We ran PET-MAD-S 1.6 (machine-learned potential) on Au2CuP [P4/mmm] and found that its E_f is 0.23 eV/atom. We ran HSE06 on LiNiSnTb [F-43m, cubic] and found that its total magnetic moment per atom is 1.50 μ_B/atom. When As2IrMnSr [F222, orthorhombic] (-0.8% [001] uniaxial strain) is calculated with PBEsol, the N(E) within ~0.4 eV of E_F is 0.544 states/eV per atom, the largest atomic spin magnetic moment is 2.428 μ_B, the elastic strain energy is 0.193 meV per atom and the σ_uniaxial (tensile > 0) is -0.361 GPa. We ran SevenNet-l3i5 (machine-learned potential) on NiPdSn2 [P4mm, tetragonal] (remark: without LO-TO splitting) and found that its top zone-centre optical mode is 215 cm^-1. We ran PET-OMat-S (machine-learned potential) on In2Ni5 [Cccm, orthorhombic] and found that its lowest optical-branch frequency at the BZ center (negative for an imaginary mode) is 58.36 cm^-1. We ran HSE06 on Ba3Ge2O6Sr [P-3m1, trigonal] and found that its a-axis lattice constant is 6.067 Å, its unit-cell edge length c is 7.008 Å, its ρ is 5.508 g/cm³, its average nearest-neighbour interatomic distance is 2.145 Å, its shortest center-to-vertex distance in the O coordination polyhedron is 1.839 Å and its distance from O to its farthest first-shell neighbor is 1.839 Å. When Au4Cu3In [I4/mmm, tetragonal] (+2.4% [100] uniaxial strain) is calculated with PBEsol, the volume is 15.4 Å^3/atom. When Au4CeGaZn [P42/mmc, tetragonal] is calculated with PET-OMat-S (machine-learned potential), the E_f is -0.48 eV/atom. When Co4InPd5 [P4/mmm, tetragonal] is calculated with MACE-MPA-0 (machine-learned potential), the volume is 14.4 Å^3/atom. We ran r2SCAN on eta-AuSn4 [Ccce, orthorhombic] (+3% [010] uniaxial strain) and found that its N(E) within ~0.2 eV of E_F is 0.423 states/eV per atom and its σ_uniaxial (tensile > 0) is 1.684 GPa. When CoHfSi2Zr [I-4m2, tetragonal] is calculated with PBEsol, the total magnetic moment per atom is 0.20 μ_B/atom. We ran HSE06 on CdMgS3Zn [P63mc, hexagonal] and found that its calculated E_g (direct) is 2.882 eV and its direction-averaged hole mass m_h (harmonic mean) is 0.674 m₀. We ran PBEsol on PbSbAsO6 [P312] (on the lattice of BaSbAsO6) and found that its calculated band-gap energy is 2.25 eV. We ran r2SCAN on Ag5Al2 [C2/c, monoclinic] and found that its N(E) within ~0.4 eV of E_F is 0.259 states/eV per atom. When K2CdTiO4 [I-4] is calculated with r2SCAN, the volume is 17.3 Å^3/atom. When Ba2Fe13O22 [Cmce, orthorhombic] is calculated with r2SCAN+rVV10 (remark: doubtful: so small a gap may close between the k-points), the calculated band-gap energy is 0.05 eV. When PdNi2In [I-4m2] is calculated with rMS-RPBEl, the calculated band-gap energy is 0.00 eV. We ran LDA on Hf8NiCo3 [P4/mmm] (remark: doubtful: it includes the strain energy of another functional's geometry) and found that its E_f is -0.23 eV/atom. We ran PBEsol on La3LuNi4Sn2 [Amm2, orthorhombic] and found that its volume is 20.7 Å^3/atom. When La6AgAuO12 [C2/m] (-1.5% biaxial strain in the (001) plane) is calculated with PBEsol, the elastic strain energy is 5.826 meV per atom and the avg. in-plane stress (+ = tension) is -4.013 GPa. We ran MACE-MPA-0 (machine-learned potential) on AgPd4NiSn2 [Amm2] and found that its Voigt–Reuss–Hill shear modulus is 32.23 GPa, its isotropic Young's modulus in the Voigt–Reuss–Hill (VRH) scheme is 88.94 GPa, its ν_VRH is 0.380, its v_L (polycrystal) is 3.972 km/s, its polycrystalline shear wave velocity is 1.750 km/s and its Θ_D (elastic) is 231.7 K. When YGe3 [Cmcm] is calculated with r2SCAN, the E_f is -0.48 eV/atom. When RhCu11 [C2/m] is calculated with HSE06, the calculated band-gap energy is 0.00 eV. We ran PBEsol+DMFT on Mo2CrRuN4 [P3m1] (P3m1 order with 9% unlike pairs) and found that its largest paramagnetic-state d-shell local moment at long times is 1.113 μ_B, its largest instantaneous d-shell magnetic moment is 2.147 μ_B and its quasiparticle mass renormalisation is 1.813.